Simulation summary

Task: estimate the r2SCAN result for NaSr2Ta3O9 (space group P-3m1, #164).
Answer: unit cell dimension a 5.662 Å and unit-cell edge length c 6.933 Å

Q: What does r²SCAN+D3(BJ)-ATM give for C substituting for N in V3Ga2N (space group P4132) (12.5% C)?
A: The DOS within ~0.4 eV of E_F is 0.565 states/eV per atom.

Task: estimate the r²SCAN+rVV10 result for Ti6Fe2Co3Ir (space group I4mm) (remark: doubtful).
Answer: net spin moment 0.29 Bohr magnetons per atom

Q: What does LDA give for Bi3SbSe4Cl4 (space group Cm, #8)?
A: The formation energy from the elements is -0.65 eV per atom.

Q: What does HSE06 give for the (100) surface plane of BaPd2P4 (space group I4/mmm, #139) (t_film = 10.2 Å) (remark: doubtful: it includes the strain energy of another functional's geometry)?
A: The specific surface energy is 0.49 J/m2.

Q: What does HSE06 give for the (001) surface plane of RuGeSi (space group P4/nmm, #129) (t_film = 5.4 Å)?
A: The calculated bandgap is 0.00 eV.

Task: estimate the SCAN+rVV10 result for the (100) surface plane of Y2ScAu (space group Imm2, #44) (t_film = 7.1 Å).
Answer: DOS within ~0.2 eV of E_F 1.044 states/eV per atom

Q: What does MACE-MPA-0 (machine-learned potential) give for Mg4In4Sn (space group I4/mmm, #139)?
A: The atomic volume is 24.4 Å³/atom.

Q: What does HSE12s give for O on the N site (site 3 of 8) in ordered Ta0.5Nb0.5N (space group P3m1, #156) (3.12% O substitution)?
A: The DOS within ~0.4 eV of E_F is 0.108 states/eV per atom.

Task: estimate the HSE06 result for In2AlPAs2 (space group I-4m2, #119).
Answer: calculated largest eigenvalue gap in the neighborhood of the Fermi level 1.413 eV and calculated occupied-unoccupied gap 1.413 eV

Task: estimate the HISS result for Te on the Hf site in cotunnite hafnium dioxide (space group Pnma, #62) (1/8 substitution).
Answer: calculated largest eigenvalue gap in the neighborhood of the Fermi level 4.883 eV and calculated occupied-unoccupied gap 4.883 eV
Experimentally, undoped HfO2 (phase not stated) has a band gap of 5.65 eV (300 K).

Task: estimate the r2SCAN result for a neutral Cs-on-Rb antisite in CsRb2Au3As2 (space group R-3m) (32-atom cell).
Answer: calculated largest eigenvalue gap in the neighborhood of the Fermi level 1.491 eV and calculated occupied-unoccupied gap 1.491 eV

Task: estimate the BEEF-vdW result for the (110) surface plane of ScHfIrCo (space group F-43m, #216) (t_film = 4.5 Å).
Answer: electron work function 3.96 eV

Q: What does r²SCAN+rVV10 give for Pt on the Mn site (11-fold site) in Mn2Ge (space group P63/mmc, #194) (1/24 substitution)?
A: The DOS within ~0.4 eV of E_F is 0.538 states/eV per atom, the DOS spin polarization near E_F is -27.89 %, the cell spin magnetic moment is 76.4 Bohr magnetons and the maximum spin magnetic moment on a single atom is 3.660 Bohr magnetons.

Q: What does EV93 give for MoRu3Ge4 (space group R3)?
A: The DOS within ~0.4 eV of E_F is 0.637 states/eV per atom.

Q: What does PBEsol give for O on the N site (site 3 of 6) in Nb6WCN6 (space group Cm, #8) (1/12 substitution)?
A: The DOS within ~0.4 eV of E_F is 0.105 states/eV per atom.